Simulation summary

PBEsol on HSE06 geometries gives F on C's site next to a vacancy of Si in 4H-SiC (space group P63mc) (4H polytype, charge +1, spin 1, on the hexagonal site of Si and the quasi-cubic site of C, about Cs symmetry, nucleus: C with 4 Si at 1.88 to 1.90 Å, 2.98 Å from the atom with the most spin, mean of 4 alike) an A_iso(¹³C) of 6.09 MHz, a b(¹³C) (where A∥ = a + 2b) of 1.74 MHz and a spin-up minus spin-down electron count in the atom's Voronoi cell of 0.033 electrons.